DFT results

At the PBEsol level, ScInO3 (R32) shows a shear modulus (Hill average) of 69.95 GPa, a Young's modulus (Hill average) of 185.4 GPa, an elastic constant C11 of 294.7 GPa, an elastic constant C12 of 154.4 GPa, an elastic constant C13 of 120.5 GPa and an elastic constant C33 of 234.8 GPa. According to PET-OMat-S (machine-learned potential), Pb3C2Sn (C222_1, No. 20) has a shear modulus (Hill average) of 23.55 GPa, a Young's modulus (Hill average) of 61.62 GPa, a highest zone-centre vibration of the computed cell of 416.6 cm⁻¹, a Poisson's ratio (Hill average) of 0.308, a longitudinal speed of sound in a polycrystal of 3.187 km/s and a transverse speed of sound in a polycrystal of 1.678 km/s. At the PET-MAD-S 1.6 (machine-learned potential) level, In2Ga2As3N (Pm, No. 6) shows a shear modulus (Hill average) of 34.17 GPa, a Young's modulus (Hill average) of 88.40 GPa, a highest zone-centre vibration of the computed cell of 539.6 cm⁻¹ and an energy of mixing from InGaN2 and InGaAs2 in the Pmc21 structure of 123.8 meV/atom. At the SevenNet-l3i5 (machine-learned potential) level, MgCdZn2O4 (Pm, No. 6) shows a shear modulus (Hill average) of 33.93 GPa, a Young's modulus (Hill average) of 92.60 GPa, a highest zone-centre vibration of the computed cell of 530.4 cm⁻¹ and an energy of mixing from CdZnO2 and MgZnO2 in the Pmc21 structure of 18.29 meV/atom. According to PBE, Pb2Ti2O5S (Amm2) has a shear modulus (Hill average) of 22.30 GPa, a Young's modulus (Hill average) of 59.49 GPa, a Poisson's ratio (Hill average) of 0.334, a longitudinal speed of sound in a polycrystal of 3.719 km/s, a transverse speed of sound in a polycrystal of 1.858 km/s and an elastic Debye temperature of 246.3 K. According to SevenNet-0 (machine-learned potential), MgZnGe2O6 (Cm, No. 8) has a shear modulus (Hill average) of 40.36 GPa, a Young's modulus (Hill average) of 107.2 GPa, a highest zone-centre vibration of the computed cell of 754.1 cm⁻¹, a Poisson's ratio (Hill average) of 0.328, a longitudinal speed of sound in a polycrystal of 5.703 km/s and a transverse speed of sound in a polycrystal of 2.885 km/s. At the MACE-MPA-0 (machine-learned potential) level, Ti2Nb2Co3Ru (Fmmm, No. 69) (remark: doubtful: it relaxed to a cell whose proportions differ from the given one's by over 8%) shows a shear modulus (Hill average) of 42.03 GPa, a Young's modulus (Hill average) of 116.8 GPa and a highest zone-centre vibration of the computed cell of 238.6 cm⁻¹. According to PET-OMat-S (machine-learned potential), TaNbRu2 (P2/m) has a shear modulus (Hill average) of 80.72 GPa, a Young's modulus (Hill average) of 217.0 GPa, a Poisson's ratio (Hill average) of 0.344, a longitudinal speed of sound in a polycrystal of 5.258 km/s, a transverse speed of sound in a polycrystal of 2.564 km/s and an elastic Debye temperature of 339.7 K. According to EAM (force field), Fe2Co2Ni (Imm2, No. 44) has a shear modulus (Hill average) of 46.40 GPa, a Young's modulus (Hill average) of 126.2 GPa, a highest zone-centre vibration of the computed cell of 288.4 cm⁻¹, a Poisson's ratio (Hill average) of 0.360, a longitudinal speed of sound in a polycrystal of 4.996 km/s and a transverse speed of sound in a polycrystal of 2.338 km/s. At the PET-OMat-S (machine-learned potential) level, In5Ga3Al2As10 (Pm, No. 6) shows a shear modulus (Hill average) of 30.31 GPa, a Young's modulus (Hill average) of 76.72 GPa, a highest zone-centre vibration of the computed cell of 344.9 cm⁻¹ and an energy of mixing from In4AlAs5 and Ga4AlAs5 in the Cm structure of 8.418 meV/atom. According to Stillinger-Weber (force field), Cd8Te6SeS (F-43m) has a shear modulus (Hill average) of 22.61 GPa, a Young's modulus (Hill average) of 58.25 GPa, a highest zone-centre vibration of the computed cell of 327.3 cm⁻¹, an energy of mixing from Cd4Te3Se and Cd4Te3S in the P-43m structure of 0.653 meV/atom, a Poisson's ratio (Hill average) of 0.288 and a longitudinal speed of sound in a polycrystal of 3.627 km/s. At the rigid-ion Morse (force field) level, BaSrZr2O6 (I-42m, No. 121) shows a shear modulus (Hill average) of 97.78 GPa, a Young's modulus (Hill average) of 243.2 GPa, an elastic constant C11 of 252.8 GPa, an elastic constant C12 of 99.69 GPa, an elastic constant C13 of 87.90 GPa and an elastic constant C33 of 387.3 GPa. At the LDA level, Sr2ZrSnO6 (Fm-3m) shows a shear modulus (Hill average) of 95.99 GPa, a Young's modulus (Hill average) of 243.5 GPa, an elastic constant C11 of 347.4 GPa, an elastic constant C12 of 89.07 GPa, an elastic constant C44 of 78.58 GPa and a Poisson's ratio (Hill average) of 0.268. At the PET-OMat-S (machine-learned potential) level, Sn2Ge3Si3 (R3m) shows a shear modulus (Hill average) of 35.98 GPa, a Young's modulus (Hill average) of 89.06 GPa, an elastic constant C11 of 107.4 GPa, an elastic constant C12 of 31.87 GPa, an elastic constant C13 of 27.84 GPa and an elastic constant C33 of 120.0 GPa. At the PET-OMAD-S (machine-learned potential) level, Sr2Hf2Pb2As (Cc, No. 9) shows a shear modulus (Hill average) of 22.56 GPa, a Young's modulus (Hill average) of 58.34 GPa, a highest zone-centre vibration of the computed cell of 196.2 cm⁻¹, a Poisson's ratio (Hill average) of 0.293, a longitudinal speed of sound in a polycrystal of 2.959 km/s and a transverse speed of sound in a polycrystal of 1.601 km/s. According to PET-OMat-S (machine-learned potential), ordered Cd0.8Hg0.2Te (Imm2, No. 44) has a shear modulus (Hill average) of 12.83 GPa, a Young's modulus (Hill average) of 34.17 GPa, a Poisson's ratio (Hill average) of 0.331, a longitudinal speed of sound in a polycrystal of 2.945 km/s, a transverse speed of sound in a polycrystal of 1.480 km/s and an elastic Debye temperature of 148.9 K.